{"compound": "GaAlP2", "space_group": "R-3m", "method": "MACE-MPA-0 (machine-learned potential)", "mean atomic volume [Å³ per atom]": 20.9}
{"compound": "NiCuTe", "space_group": "F-43m", "method": "PBEsol", "mean atomic volume [Å³ per atom]": 16.1}
{"compound": "tetragonal SrHfO3", "space_group": "I4/mcm", "method": "r2SCAN", "mean atomic volume [Å³ per atom]": 13.6}
{"compound": "AuAg2In", "space_group": "I4/mmm", "method": "PET-OMat-S (machine-learned potential)", "mean atomic volume [Å³ per atom]": 18.9}
{"compound": "Zn5SeTe4", "space_group": "Cm", "method": "Stillinger-Weber (force field)", "mean atomic volume [Å³ per atom]": 27.2}
{"compound": "TaIr2Ga", "space_group": "I4/mmm", "method": "PBEsol", "mean atomic volume [Å³ per atom]": 14.8}
{"compound": "Ti4Mn2Rh4Au2Al3Ga", "space_group": "Fmm2", "method": "r2SCAN", "mean atomic volume [Å³ per atom]": 14.2}
{"compound": "Fe8In", "space_group": "C2/m", "method": "PET-OMat-S (machine-learned potential)", "mean atomic volume [Å³ per atom]": 12.5}
{"compound": "Sc3NiZn2", "space_group": "Cmmm", "method": "PET-OMat-S (machine-learned potential)", "mean atomic volume [Å³ per atom]": 17.7}
{"compound": "V2Mo5", "space_group": "C2/m", "method": "PBEsol", "mean atomic volume [Å³ per atom]": 14.6}
{"compound": "V2Fe2PtNi3", "space_group": "I4mm", "method": "PBEsol", "mean atomic volume [Å³ per atom]": 11.7}
{"compound": "Ti2GaSn3", "space_group": "Pm", "method": "r2SCAN", "mean atomic volume [Å³ per atom]": 19.8}
{"compound": "YSc4GaN6", "space_group": "P3m1", "method": "HSE06", "mean atomic volume [Å³ per atom]": 11.5}
{"compound": "Cd2HgS3", "space_group": "P3m1", "method": "PET-OMAD-S (machine-learned potential)", "mean atomic volume [Å³ per atom]": 24.9}
{"compound": "SrMg4Ge3", "space_group": "P4/mmm", "method": "MACE-MPA-0 (machine-learned potential)", "mean atomic volume [Å³ per atom]": 22.9}
{"compound": "CuAgB2Se4", "space_group": "I-4", "method": "MS1", "mean atomic volume [Å³ per atom]": 18.0}
{"compound": "HgSb2", "space_group": "I41/amd", "method": "PBEsol", "mean atomic volume [Å³ per atom]": 26.1}
{"compound": "BaMgGa3", "space_group": "I-4m2", "method": "r2SCAN", "mean atomic volume [Å³ per atom]": 23.7}
{"compound": "Sn3S4Se2", "space_group": "R3", "method": "r²SCAN+D3(BJ)", "mean atomic volume [Å³ per atom]": 24.1}
{"compound": "Ba2V2Ni2As3P", "space_group": "C2", "method": "PET-OMat-S (machine-learned potential)", "mean atomic volume [Å³ per atom]": 21.0}
{"compound": "In4GaP4As", "space_group": "Imm2", "method": "PBEsol", "mean atomic volume [Å³ per atom]": 24.8}
{"compound": "TiTaTe", "space_group": "P4/nmm", "method": "rev-vdW-DF2", "mean atomic volume [Å³ per atom]": 21.0}
{"compound": "SrCaCu2O4", "space_group": "I4/mmm", "method": "PET-OMAD-S (machine-learned potential)", "mean atomic volume [Å³ per atom]": 12.2}
{"compound": "BaGeN2", "space_group": "I-42d", "method": "HSE06", "mean atomic volume [Å³ per atom]": 15.6}
{"compound": "FeBiSbF8", "space_group": "Cm", "method": "r2SCAN", "mean atomic volume [Å³ per atom]": 14.6}
{"compound": "Ge2SnCl4F4", "space_group": "C2/m", "method": "rev-vdW-DF2", "mean atomic volume [Å³ per atom]": 21.8}
{"compound": "BaIrAl4", "space_group": "Pmma", "method": "HISS", "mean atomic volume [Å³ per atom]": 21.2}
{"compound": "GeSSe", "space_group": "Pccm", "method": "rVV10", "mean atomic volume [Å³ per atom]": 27.7}
{"compound": "Sr2CuAu3Sn4", "space_group": "P1", "method": "SevenNet-0 (machine-learned potential)", "mean atomic volume [Å³ per atom]": 25.4}
{"compound": "ScPd4ZnIn2", "space_group": "Immm", "method": "PBEsol", "mean atomic volume [Å³ per atom]": 16.3}
{"compound": "V4MoPt5", "space_group": "P4/mmm", "method": "PBEsol", "mean atomic volume [Å³ per atom]": 14.0}
{"compound": "CaRuNiSi2", "space_group": "I-4m2", "method": "r2SCAN", "mean atomic volume [Å³ per atom]": 15.9}